Compound  Space group  Case  Functional  Result
Au4Ag3Pd5  P-4m2, No. 115  spin-orbit: if heavy  the Boltzmann equation for a metal (on r2SCAN's electron-phonon coupling, with PBEsol's spin-orbit correction)  phonon contribution to the electrical resistivity at room temperature at the r2SCAN level, with any spin-orbit coupling (SOC) correction included 3.83 uOhm cm; r2SCAN electron-phonon resistivity at room temperature in the lowest-resistivity direction, including any SOC correction 3.37 uOhm cm; maximum-to-minimum directional resistivity ratio from r2SCAN with any spin-orbit coupling correction 1.55; conduction-electron mean free path at room temperature calculated with r2SCAN plus any correction for spin-orbit interaction 60.6 nm; Drude relaxation time at room temperature 73.4 fs; ρ(300 K) for 8 nm × 8 nm wire (r2SCAN, SOC-corrected where applicable) 36.3 uOhm cm
PtRhW  Imm2, No. 44  spin-orbit: if heavy  the Boltzmann equation for a metal (on r2SCAN's electron-phonon coupling, with PBEsol's spin-orbit correction)  phonon contribution to the electrical resistivity at room temperature at the r2SCAN level, with any spin-orbit coupling (SOC) correction included 13.39 uOhm cm; r2SCAN electron-phonon resistivity at room temperature in the lowest-resistivity direction, including any SOC correction 7.77 uOhm cm; maximum-to-minimum directional resistivity ratio from r2SCAN with any spin-orbit coupling correction 4.23; conduction-electron mean free path at room temperature calculated with r2SCAN plus any correction for spin-orbit interaction 7.7 nm; Drude relaxation time at room temperature (r2SCAN, with any spin-orbit correction) 9.4 fs; resistivity of a square wire of width 8 nm at room temperature 11.8 uOhm cm